Simulation summary

ZrSiC2 (space group P3m1) was studied in PBEsol (remark: doubtful: the cell is unstable against strain in DFT), where its elastic constant C11 equals 278.0 GPa, its elastic constant C12 equals 101.8 GPa, its elastic constant C13 equals 105.5 GPa, its elastic constant C33 equals 331.6 GPa and its elastic constant C44 equals -26.32 GPa.
HfCu3TlSe4 (space group P-43m) was studied in MACE-MPA-0 (machine-learned potential), where its elastic constant C11 equals 58.47 GPa, its elastic constant C12 equals 31.73 GPa and its elastic constant C44 equals -32.96 GPa.
Ni2CdO4 (space group Fd-3m) was studied in MACE-MPA-0 (machine-learned potential), where its elastic constant C11 equals 174.3 GPa, its elastic constant C12 equals 174.1 GPa and its elastic constant C44 equals 82.64 GPa.
Ag (space group Im-3m) was studied in PET-OMat-S (machine-learned potential), where its elastic constant C11 equals 84.11 GPa, its elastic constant C12 equals 90.79 GPa and its elastic constant C44 equals 50.91 GPa.
InB3P4 (space group R3m) was studied in GFN1-xTB (tight binding), where its elastic constant C11 equals 210.3 GPa, its elastic constant C12 equals 68.70 GPa, its elastic constant C13 equals 7.46 GPa, its elastic constant C33 equals 37.65 GPa and its elastic constant C44 equals -1.98 GPa.
Ti4GeC3 (space group P-43m) was studied in PET-OMAD-S (machine-learned potential), where its elastic constant C11 equals 163.8 GPa, its elastic constant C12 equals 114.9 GPa and its elastic constant C44 equals -44.41 GPa.
In2AlN2As (space group P3m1) was studied in LDA (remark: doubtful: the cell is unstable against strain in DFT), where its elastic constant C11 equals 163.7 GPa, its elastic constant C12 equals 70.34 GPa, its elastic constant C13 equals 30.51 GPa, its elastic constant C33 equals 135.2 GPa and its elastic constant C44 equals -47.10 GPa.
BiGaO2Te (space group I4mm) was studied in MACE-MPA-0 (machine-learned potential), where its elastic constant C11 equals 107.2 GPa, its elastic constant C12 equals 76.15 GPa, its elastic constant C13 equals 24.57 GPa, its elastic constant C33 equals 49.03 GPa and its elastic constant C44 equals -2.73 GPa.
Within GFN1-xTB (tight binding), Ti (space group Im-3m) (at 2 GPa) is found to have an elastic constant C11 of 120.8 GPa, an elastic constant C12 of 156.7 GPa and an elastic constant C44 of 96.91 GPa.
Within PBE+U, FeLiK2F6 (space group P-3m1) is found to have an elastic constant C11 of 46.82 GPa, an elastic constant C12 of 15.22 GPa, an elastic constant C13 of 4.02 GPa, an elastic constant C33 of 74.07 GPa, an elastic constant C44 of -14.33 GPa and a largest spin moment on one atom of 4.258 μB.
In2MgSiO6 (space group P-6m2) was studied in MACE-MPA-0 (machine-learned potential), where its elastic constant C11 equals 184.2 GPa, its elastic constant C12 equals 184.2 GPa, its elastic constant C13 equals 102.5 GPa, its elastic constant C33 equals 145.8 GPa and its elastic constant C44 equals 73.06 GPa.
Within PET-OMAD-S (machine-learned potential), TiMoN2 (space group R3m) is found to have an elastic constant C11 of 245.2 GPa, an elastic constant C12 of 217.9 GPa, an elastic constant C13 of 188.3 GPa, an elastic constant C33 of 495.0 GPa and an elastic constant C44 of -228.7 GPa.
AgPd2AuSb2 (space group P3m1) was studied in MACE-MPA-0 (machine-learned potential), where its elastic constant C11 equals 118.6 GPa, its elastic constant C12 equals 102.8 GPa, its elastic constant C13 equals 74.52 GPa, its elastic constant C33 equals 80.30 GPa and its elastic constant C44 equals 6.68 GPa.
LiVS3 (space group R3c) was studied in PET-MAD-S 1.6 (machine-learned potential), where its elastic constant C11 equals 82.37 GPa, its elastic constant C12 equals 26.43 GPa, its elastic constant C13 equals 24.00 GPa, its elastic constant C33 equals 73.24 GPa and its elastic constant C44 equals -5.91 GPa.
HgPb2Se3 (space group P-3m1) was studied in PBE (remark: doubtful: the cell is unstable against strain in DFT), where its elastic constant C11 equals 55.64 GPa, its elastic constant C12 equals 55.46 GPa, its elastic constant C13 equals 38.36 GPa, its elastic constant C33 equals 68.09 GPa and its elastic constant C44 equals -10.01 GPa.
Within SevenNet-0 (machine-learned potential), GaInNAs (space group R3m) is found to have an elastic constant C11 of 53.44 GPa, an elastic constant C12 of 53.47 GPa, an elastic constant C13 of 51.46 GPa, an elastic constant C33 of 92.92 GPa and an elastic constant C44 of 13.84 GPa.